DFT results

When As incorporated on the O sublattice in monoclinic ZrO₂ (O sublattice position coordinated by 4 Zr atoms, mean separation 2.21 Å, total spin magnetization 0 μB (charge state +3), 1 μB (charge state +2), metastable state of the +2 defect) is calculated with DD-r2SCAN (remark: it has rearranged away from the named sites; one charge is never the lowest (negative U)), the mass-weighted structural difference ΔQ = (Σ mi ΔR_i²)^½ between charge states +3 and +2 is 1.90 amu^½ Å and the maximum atomic displacement between charge states +3 and +2 is 0.14 angstrom.
When the C-P pair (C_O–P_Si) in alpha-quartz SiO₂ (net magnetization 1 μB (q = 0), 0 μB (q = -1)) is calculated with r²SCAN, the mass-weighted structural difference ΔQ = (Σ mi ΔR_i²)^½ between charge states 0 and -1 is 1.83 amu^½ Å and the maximum atomic displacement between charge states 0 and -1 is 0.17 angstrom.
We ran HSE on interstitial O in rock-salt MgO (net magnetization 1 μB (q = -1), 0 μB (q = -2)) (remark: one charge is never the lowest (negative U)) and found that its mass-weighted structural difference ΔQ = (Σ mi ΔR_i²)^½ between charge states -1 and -2 is 4.98 amu^½ Å and its maximum atomic displacement between charge states -1 and -2 is 0.87 angstrom.
We ran HSE on the C-vacancy pair (C_O–Va_O) in monoclinic HfO₂ (space group #14) (O sites: CN = 4 to Hf, d_avg = 2.20 Å, and CN = 3 to Hf, d_avg = 2.08 Å, M = 1 μB (q = +3), 0 μB (q = +2), metastable at q = +3) (remark: it has rearranged away from the named sites; one charge is never the lowest (negative U)) and found that its mass-weighted structural difference ΔQ = (Σ mi ΔR_i²)^½ between charge states +3 and +2 is 3.43 amu^½ Å and its maximum atomic displacement between charge states +3 and +2 is 0.18 angstrom.
When the La-vacancy pair (La_Al–Va_O) in alpha-Al₂O₃ (space group #167) (total magnetic moment 0 μB for q = +2 and 1 μB for q = +1, metastable configuration at q = +2) is calculated with DD-r2SCAN, the mass-weighted structural difference ΔQ = (Σ mi ΔR_i²)^½ between charge states +2 and +1 is 2.28 amu^½ Å and the maximum atomic displacement between charge states +2 and +1 is 0.19 angstrom.
When a vacant Ti site in anatase TiO₂ (total magnetic moment 2 μB for q = 0 and 1 μB for q = -1, metastable configuration at q = -1) is calculated with HISS (remark: one charge is never the lowest (negative U)), the mass-weighted structural difference ΔQ = (Σ mi ΔR_i²)^½ between charge states 0 and -1 is 3.50 amu^½ Å and the maximum atomic displacement between charge states 0 and -1 is 0.56 angstrom.
We ran HSE on Au on Si's site next to interstitial Li in diamond cubic Si (space group Fd-3m) (net spin 1 μB at charge -1 and 0 μB at charge -2) and found that its mass-weighted structural difference ΔQ = (Σ mi ΔR_i²)^½ between charge states -1 and -2 is 1.67 amu^½ Å and its maximum atomic displacement between charge states -1 and -2 is 0.09 angstrom.
When the P-vacancy pair (P_C–Va_C) in 4H-SiC (space group #186) (both defects at cubic (k) sites of the C sublattice, net magnetic moment 0 μB when the charge is +3 and 1 μB when it is +2) is calculated with HSE (remark: the pair isn't bound at some charges), the mass-weighted structural difference ΔQ = (Σ mi ΔR_i²)^½ between charge states +3 and +2 is 1.71 amu^½ Å and the maximum atomic displacement between charge states +3 and +2 is 0.21 angstrom.
We ran DD-r2SCAN on a vacant Te site in zinc-blende CdTe (net magnetization 1 μB (q = +1), 0 μB (q = 0)) (remark: one charge is never the lowest (negative U)) and found that its mass-weighted structural difference ΔQ = (Σ mi ΔR_i²)^½ between charge states +1 and 0 is 18.94 amu^½ Å and its maximum atomic displacement between charge states +1 and 0 is 1.47 angstrom.
We ran HISS on the As-B pair (As_N–B_Ga) in wurtzite GaN (net magnetization 0 μB (q = +2), 1 μB (q = +1)) and found that its mass-weighted structural difference ΔQ = (Σ mi ΔR_i²)^½ between charge states +2 and +1 is 5.09 amu^½ Å and its maximum atomic displacement between charge states +2 and +1 is 0.64 angstrom.
We ran HISS on the Al-H pair (Al_Zr–Hᵢ) in ZrHfO₄ (space group #7) (total magnetic moment 1 μB for q = -1 and 0 μB for q = -2, metastable configuration at q = -1) (remark: one charge is never the lowest (negative U)) and found that its mass-weighted structural difference ΔQ = (Σ mi ΔR_i²)^½ between charge states -1 and -2 is 4.93 amu^½ Å and its maximum atomic displacement between charge states -1 and -2 is 0.54 angstrom.
When O interstitial near the amorphous Al₂O₃/amorphous InGa₃Zn₂O₈ interface (1.9 Å into the amorphous InGa3Zn2O8 from interface 1, bonded to 2 Ga + 1 Zn at charge +1, bonded to 1 Ga + 1 In + 1 Zn at charge -2) is calculated with HSE (remark: one site in one model; the defect moves or rebonds away from this site; this method missed its lab check; includes rebonding), the mass-weighted atomic displacement on charge capture or emission, ΔQ (+1/0) is 5.4 amu^½ Å.